Computed values

Crystal & Symmetry & Functional & Maximum zone-centre phonon frequency ω$_{max}$ of the modelled cell [cm^-1] & Mixing enthalpy with respect to I-42d CuGaSe$_{2}$ and I-42d CuGaS$_{2}$ [meV atom⁻¹] \\
\hline
Ga$_{2}$Cu$_{2}$Se$_{3}$S & C2 & HSE & 335.1 & 4.398 \\